| formula | system | functional | remark | Sc–S distance [Å] |
|---|---|---|---|---|
| gaseous Sc(SH)⁺ | doublet, cation of: (sulfanyl)scandium | ωB97X-D3(BJ) | - | 2.326 |
| gaseous Sc(SH) | name: (sulfanyl)scandium | ωB97X-D3(BJ) | a ground state's spin is unsure | 2.356 |